Formula  Space group  System  Functional  Remark  Magnetization M [μB/atom]
YbNiC2  Amm2  -  LDA  4f moments left out  0.00
CuAlF6 (11-20)  R-3  4.8 Å thick  HSE06  -  0.00